Formula & System & Theory & Result \\
\hline
antipolar orthorhombic (Pbca) ZrO2 with Se on 3.12% of the anion sites & Zr$_{32}$O$_{62}$Se$_{2}$ cell at its equilibrium lattice parameters & r²SCAN+rVV10 & average QTAIM atomic charge of Zr 2.66 e; average QTAIM atomic charge of O -1.34 e; average QTAIM atomic charge of Se -1.02 e \\
polar orthorhombic Hf$_{0.5}$Zr$_{0.5}$O$_{2}$ (S.G. 29, Pca21), 1.56% O site vacancies, uncompensated & (001) film, 0% biaxial strain, one Hf$_{16}$Zr$_{16}$O$_{63}$ SQS & r²SCAN+rVV10 & average QTAIM atomic charge of Zr 2.62 e \\